{"formula": "V2W4CN5", "sg": "P3m1, #156", "xc": "r²SCAN", "ΔHf [eV/atom]": -0.5}
{"formula": "Sc6P3TeSe2", "sg": "C2/m", "xc": "PET-MAD-S 1.6 (machine-learned potential)", "ΔHf [eV/atom]": -1.7}
{"formula": "Pt6TiMg", "sg": "P4/mmm, #123", "xc": "LDA", "volume [Å3/atom]": 14}
{"formula": "A-type Y2O3", "sg": "P-3m1", "case": "+2.4% biaxial strain in the (0001) plane", "expt.": "unstrained Y2O3 (Ia-3): electronic permittivity = 3.7 (square of refractive index), refractive index = 1.97 (at 500 nm, bulk reference value)", "xc": "r²SCAN", "lowest ω_opt(Γ) (< 0 if imaginary) [cm-1]": 140.5, "ε∞ (isotropic average)": 4.135, "orientationally averaged refractive index in the long-wavelength limit": 2.033, "birefringence Δn (ne − no)": -0.027}
{"formula": "Mg4PbSe5", "sg": "Imm2, #44", "case": "on the lattice of PbCd4Se5", "xc": "r²SCAN", "lowest ω_opt(Γ) (< 0 if imaginary) [cm-1]": 35.21, "ε∞ (isotropic average)": 4.899, "orientationally averaged refractive index in the long-wavelength limit": 2.213}
{"formula": "Al2B2P3Sb", "sg": "R3m", "xc": "HSE06", "volume [Å3/atom]": 18}
{"formula": "In2MgGeO6", "sg": "R-3, #148", "xc": "r²SCAN", "theoretical lowest direct bandgap [eV]": 2.641}
{"formula": "GaIrHf", "sg": "F-43m, #216", "case": "on the lattice of HfIrSn", "xc": "GGA-PBEsol", "theoretical bandgap energy [eV]": 0.0}